Calculated properties

According to r2SCAN meta-GGA, Tl2F5 [C2/c] has a states at the Fermi level per eV per atom of its element (Tl 6s) of 0.31, a states at the Fermi level per eV per atom of its element (Tl 6p) of 0.037 and a states at the Fermi level per eV per atom of its element (F 2p) of 0.079.

According to r2SCAN meta-GGA, Fe<sub>3</sub>HfP<sub>2</sub> [C2/m] has a states at the Fermi level per eV per atom of its element (Hf 5d) of 0.39, a states at the Fermi level per eV per atom of its element (Fe 3d) of 0.52 and a states at the Fermi level per eV per atom of its element (P 3p) of 0.075.

According to r2SCAN meta-GGA, RuSc<sub>2</sub>Y [Immm] has a states at the Fermi level per eV per atom of its element (Y 4d) of 0.67, a states at the Fermi level per eV per atom of its element (Sc 3d) of 1.08 and a states at the Fermi level per eV per atom of its element (Ru 4d) of 0.22.

At the r2SCAN meta-GGA level, Hf<sub>6</sub>BP<sub>2</sub> [P-62m] shows a states at the Fermi level per eV per atom of its element (Hf 5d) of 0.30, a states at the Fermi level per eV per atom of its element (B 2p) of 0.031 and a states at the Fermi level per eV per atom of its element (P 3p) of 0.029.

At the r2SCAN meta-GGA level, SrLaZn10 [Pmmm] shows a states at the Fermi level per eV per atom of its element (Sr 4d) of 0.59, a states at the Fermi level per eV per atom of its element (La 5d) of 0.91, a states at the Fermi level per eV per atom of its element (La 4f) of 0.10 and a states at the Fermi level per eV per atom of its element (Zn 3d) of 0.007.

According to r2SCAN meta-GGA, YAlSi [P-6m2] has a states at the Fermi level per eV per atom of its element (Y 4d) of 0.20, a states at the Fermi level per eV per atom of its element (Al 3p) of 0.086 and a states at the Fermi level per eV per atom of its element (Si 3p) of 0.041.

At the r2SCAN meta-GGA level, Ga<sub>2</sub>IrRuSr [I-4m2] shows a states at the Fermi level per eV per atom of its element (Sr 4d) of 0.12, a states at the Fermi level per eV per atom of its element (Ru 4d) of 1.35, a states at the Fermi level per eV per atom of its element (Ir 5d) of 0.66, a states at the Fermi level per eV per atom of its element (Ga 4s) of 0.030 and a states at the Fermi level per eV per atom of its element (Ga 4p) of 0.25.

At the r2SCAN meta-GGA level, FeCr<sub>3</sub>Ti<sub>2</sub> [R-3m] shows a states at the Fermi level per eV per atom of its element (Ti 3d) of 0.46, a states at the Fermi level per eV per atom of its element (Cr 3d) of 0.58 and a states at the Fermi level per eV per atom of its element (Fe 3d) of 0.42.

At the r2SCAN meta-GGA level, Sr3Ga4Al2 [C2/m] shows a states at the Fermi level per eV per atom of its element (Sr 4d) of 0.36, a states at the Fermi level per eV per atom of its element (Ga 4s) of 0.024, a states at the Fermi level per eV per atom of its element (Ga 4p) of 0.38 and a states at the Fermi level per eV per atom of its element (Al 3p) of 0.19.

According to r²SCAN+U, Mn<sub>2</sub>Eu<sub>2</sub>BaO<sub>7</sub> [Cmcm] has a states at the Fermi level per eV per atom of its element (Ba 5d) of 0.010, a states at the Fermi level per eV per atom of its element (Eu 5d) of 0.033, a states at the Fermi level per eV per atom of its element (Eu 4f) of 3.04, a states at the Fermi level per eV per atom of its element (Mn 3d) of 0.22 and a states at the Fermi level per eV per atom of its element (O 2p) of 0.099.

According to r2SCAN meta-GGA, Sc<sub>8</sub>P<sub>3</sub>NSe<sub>3</sub> [R-3m] has a states at the Fermi level per eV per atom of its element (Sc 3d) of 0.85, a states at the Fermi level per eV per atom of its element (P 3p) of 0.070, a states at the Fermi level per eV per atom of its element (N 2p) of 0.021 and a states at the Fermi level per eV per atom of its element (Se 4p) of 0.075.

At the r2SCAN meta-GGA level, Ca2MnIr4P3 [P-4m2] shows a states at the Fermi level per eV per atom of its element (Ca 3d) of 0.26, a states at the Fermi level per eV per atom of its element (Mn 3d) of 0.24, a states at the Fermi level per eV per atom of its element (Ir 5d) of 0.32 and a states at the Fermi level per eV per atom of its element (P 3p) of 0.33.

At the r2SCAN meta-GGA level, Nb<sub>4</sub>BaO<sub>5</sub>F [P4/mmm] shows a states at the Fermi level per eV per atom of its element (Ba 5d) of 0.026, a states at the Fermi level per eV per atom of its element (Nb 4d) of 0.41, a states at the Fermi level per eV per atom of its element (O 2p) of 0.048 and a states at the Fermi level per eV per atom of its element (F 2p) of 0.012.

According to r2SCAN meta-GGA, VNi3Pt [Cm] has a states at the Fermi level per eV per atom of its element (V 3d) of 1.05, a states at the Fermi level per eV per atom of its element (Ni 3d) of 1.11 and a states at the Fermi level per eV per atom of its element (Pt 5d) of 0.48.

According to r2SCAN meta-GGA, Ga<sub>4</sub>Au<sub>2</sub>PdCa [R-3m] has a states at the Fermi level per eV per atom of its element (Ca 3d) of 0.31, a states at the Fermi level per eV per atom of its element (Pd 4d) of 0.18, a states at the Fermi level per eV per atom of its element (Au 5d) of 0.10, a states at the Fermi level per eV per atom of its element (Ga 4s) of 0.094 and a states at the Fermi level per eV per atom of its element (Ga 4p) of 0.43.

According to r2SCAN meta-GGA, ZrIrGe2 [Immm] has a states at the Fermi level per eV per atom of its element (Zr 4d) of 0.58, a states at the Fermi level per eV per atom of its element (Ir 5d) of 0.24, a states at the Fermi level per eV per atom of its element (Ge 4s) of 0.021 and a states at the Fermi level per eV per atom of its element (Ge 4p) of 0.15.

At the r2SCAN meta-GGA level, GaBa<sub>2</sub> [Pnma] shows a states at the Fermi level per eV per atom of its element (Ba 5d) of 0.68, a states at the Fermi level per eV per atom of its element (Ga 4s) of 0.019 and a states at the Fermi level per eV per atom of its element (Ga 4p) of 1.61.

At the r2SCAN meta-GGA level, Zr4PtCu3 [Pmm2] shows a states at the Fermi level per eV per atom of its element (Zr 4d) of 1.02, a states at the Fermi level per eV per atom of its element (Pt 5d) of 0.17 and a states at the Fermi level per eV per atom of its element (Cu 3d) of 0.12.

At the r2SCAN meta-GGA level, Co<sub>3</sub>Fe [Pm-3m] shows a states at the Fermi level per eV per atom of its element (Fe 3d) of 0.35 and a states at the Fermi level per eV per atom of its element (Co 3d) of 0.47.

According to r2SCAN meta-GGA, Hf3Mn [Immm] has a states at the Fermi level per eV per atom of its element (Hf 5d) of 0.42 and a states at the Fermi level per eV per atom of its element (Mn 3d) of 0.32.

According to r²SCAN+rVV10, HgCsPo [Immm] has a states at the Fermi level per eV per atom of its element (Hg 5d) of 0.001 and a states at the Fermi level per eV per atom of its element (Po 6p) of 0.035.

At the r2SCAN meta-GGA level, Nb<sub>2</sub>Zr<sub>3</sub>Ge<sub>3</sub> [P6<sub>3</sub>/mcm] shows a states at the Fermi level per eV per atom of its element (Zr 4d) of 0.75, a states at the Fermi level per eV per atom of its element (Nb 4d) of 0.89, a states at the Fermi level per eV per atom of its element (Ge 4s) of 0.014 and a states at the Fermi level per eV per atom of its element (Ge 4p) of 0.064.

According to r2SCAN meta-GGA, ordered LaPd<sub>2</sub>In<sub>0.5</sub>Al<sub>0.5</sub> [P-3m1] has a states at the Fermi level per eV per atom of its element (La 5d) of 0.59, a states at the Fermi level per eV per atom of its element (La 4f) of 0.077, a states at the Fermi level per eV per atom of its element (Pd 4d) of 0.15, a states at the Fermi level per eV per atom of its element (In 5s) of 0.045, a states at the Fermi level per eV per atom of its element (In 5p) of 0.65 and a states at the Fermi level per eV per atom of its element (Al 3p) of 0.62.

At the r2SCAN meta-GGA level, YV2Fe5Co5 [Imm2] shows a states at the Fermi level per eV per atom of its element (Y 4d) of 0.51, a states at the Fermi level per eV per atom of its element (V 3d) of 1.21, a states at the Fermi level per eV per atom of its element (Fe 3d) of 0.47 and a states at the Fermi level per eV per atom of its element (Co 3d) of 0.90.